## tetragonal V5Cr4Ru (#123)
DFT-r2SCAN results
net magnetic moment μ: 0.20 μB/atom

## orthorhombic ErPdAs (#62)
DFT-r2SCAN results
remark: 4f levels left out
calculated band gap E_g: 0.00 eV

## orthorhombic La4FeSb2S10 (#57)
DFT-r2SCAN results
VBM-referenced center of mass of the occupied Sb 5s partial DOS: -9.34 eV
Sb 5p orbital occupancy per atom: 2.4
S 3p orbital occupancy per atom: 4.7
VBM-referenced center of mass of the occupied S 3p partial DOS: -3.42 eV

## monoclinic AuSnSe4 (#12), 119Sn Mössbauer parameters
r²SCAN+rVV10 results
Sn IS vs. CaSnO3 or SnO2: 1.58 mm/s
Sn quadrupole splitting: -0.34 mm/s
V_zz at the Sn nucleus: 4.14 ×10²¹ V/m²
Sn-site field-gradient asymmetry parameter: 0.05

## trigonal SrZnMnF6 (#149)
r²SCAN+U results
shortest Zn–F bond length: 2.03 angstrom
shortest Mn–F bond length: 2.11 angstrom
shortest Sr–F bond length: 2.44 angstrom

## Rb2NaLiO2 (Ibam)
r²SCAN+rVV10 results
volume: 16.1 Å^3/atom

## tetragonal CeGdAs (#139)
DFT-r2SCAN results
density of states at the Fermi level: 1.00 per eV per atom

## Ca12MgZn6 (Im-3)
DFT-r2SCAN results
Bader partial charge averaged over Ca sites: 1.19 e
Bader partial charge averaged over Mg sites: -3.24 e
Bader partial charge averaged over Zn sites: -1.85 e

## Y2Sc4Se9 (P-3c1)
DFT-HSE06 results
calculated band gap E_g: 2.27 eV

## orthorhombic Ca2LaPd (#62)
DFT-r2SCAN results
volume: 32.2 Å^3/atom

## hexagonal LiCu6Al (#187)
DFT-r2SCAN results
density of states at the Fermi level: 0.25 per eV per atom

## rhombohedral La8P3Te4Se (#166)
r²SCAN+rVV10 results
calculated band gap E_g: 0.00 eV

## RuPtAs6 (C2/m)
DFT-r2SCAN results
formation energy from the elements: -0.41 eV atom⁻¹

## tetragonal NbPd9In2 (#123)
DFT-r2SCAN results
bare Drude plasma energy: 3.03 eV
lowest unscreened intraband plasma energy over electric-field directions: 2.23 eV
localized surface plasmon resonance quality factor −ε_1/ε_2 at 633 nm: 0.21
α_s (opaque sample): 37 %
visible light transmittance of a 10 nm film: 14 %
width of the photon-energy range with hyperbolic dispersion: 0.00 eV

## trigonal GdAg2CrO4 (#164)
r²SCAN+U results
average on-site plus induced spin moment μ_s per Gd: 7 Bohr magnetons
average on-site plus induced spin moment μ_s per Cr: 3 Bohr magnetons

## tetragonal Ba2AgInO4 (#123)
DFT-r2SCAN results
E_hull: 14 meV per atom
cohesive energy E_c: 4.64 eV atom⁻¹
mass density: 6.27 g/cm^3

## monoclinic Pr2(HPO3)3·H2O (#14)
r²SCAN shifted to the HSE06 gap results
refractive index n (λ → ∞): 1.67
electronic contribution to the dielectric constant: 2.78
index of refraction n for 589 nm light: 1.68
optical birefringence (λ → ∞): 0.040
birefringence value (Δn) at λ = 589 nm: 0.042
ν_d: 63

## Y2Pt6Ge (C2/m)
DFT-r2SCAN results
absorption cross section per particle volume (C_abs/V) for a small sphere immersed in water, 400 to 700 nm: 15 μm²/μm³
absorption cross section per particle volume (C_abs/V) for a small sphere immersed in water, 700 to 1350 nm: 4.5 μm²/μm³

## tetragonal CaCo2AsP (#107)
DFT-r2SCAN results
net magnetic moment μ: 0.30 μB/atom

## tetragonal EuNiGe3 (#107)
DFT-r2SCAN results
average Bader volume of Eu: 18.9 Å³
average Bader volume of Ni: 14.7 Å³
average Bader volume of Ge: 19.4 Å³

## ZnIn14Ga (Cmmm)
DFT-r2SCAN results
intraband plasma frequency: 8.89 eV
√⟨v_F²⟩: 13.9 ×10⁵ m/s
λ × ρ_0: 9.07 ×10⁻¹⁶ Ω m²
minimum plasma frequency: 8.51 eV
largest intraband plasma frequency: 9.33 eV
ρλ product along the best axis: 8.26 ×10⁻¹⁶ Ω m²

## tetragonal La2Pd3CuSi4 (#115)
DFT-r2SCAN results
density of states at the Fermi level: 0.38 per eV per atom

## tetragonal La2Pd4BiSb3 (#115)
DFT-r2SCAN results
shortest Pd–Sb bond length: 2.59 angstrom
shortest Pd–Bi bond length: 2.74 angstrom
shortest La–Pd bond length: 3.42 angstrom

## orthorhombic CaSn2O4 (#74)
DFT-r2SCAN results
Bader partial charge averaged over Ca sites: 1.61 e
Bader partial charge averaged over Sn sites: 1.93 e
Bader partial charge averaged over O sites: -1.37 e

## Cs2P3Se6 (P21/c)
r²SCAN+rVV10 shifted to the HSE06 gap results
refractive index n (λ → ∞): 2.35
electronic contribution to the dielectric constant: 5.51
index of refraction n for 589 nm light: 2.57
optical birefringence (λ → ∞): 0.158
birefringence value (Δn) at λ = 589 nm: 0.214
direct absorption edge (α = 1 μm⁻¹): 2.47 eV

## orthorhombic Mg2Ag5Al (#55)
DFT-r2SCAN results
average Bader volume of Mg: 6.0 Å³
average Bader volume of Ag: 22.6 Å³
average Bader volume of Al: 12.3 Å³

## orthorhombic SrSb2 (#35)
r²SCAN+rVV10 results
Sb 5s orbital occupancy per atom: 1.8
DOS-weighted average of E − E_F over occupied Sb 5s states: -9.39 eV
Sb 5p orbital occupancy per atom: 3.8
DOS-weighted average of E − E_F over occupied Sb 5p states: -2.74 eV

## Ca2Pd3Au (R-3m)
DFT-r2SCAN results
Im ε_inter at ħω = 3 eV: 9.4
Im ε_inter at ħω = 5 eV: 4.5

## hexagonal TiCuGa (#187)
DFT-r2SCAN results
net magnetic moment μ: 0.00 μB/atom

## Ba3In2O5Cl2 (I4/mmm)
DFT-r2SCAN results
Bader partial charge averaged over Ba sites: 1.57 e
Bader partial charge averaged over In sites: 1.90 e
Bader partial charge averaged over O sites: -1.38 e
Bader partial charge averaged over Cl sites: -0.80 e

## monoclinic SrCa3IrO6 (#5)
r²SCAN shifted to the HSE06 gap results
calculated absorption onset relative to the band gap: 0.02 eV
direct absorption edge (α = 10 μm⁻¹): 1.67 eV
α at 589 nm (direct transitions only): 5.5 per μm
limiting efficiency of a 0.5-micrometre-thick solar cell based on the direct absorption spectrum: 24.8 %

## monoclinic Fe6Ga2Al (#12)
DFT-r2SCAN results
logarithmic volume derivative of the magnetic moment: 0.55
bulk modulus −V(∂P/∂V): 154 GPa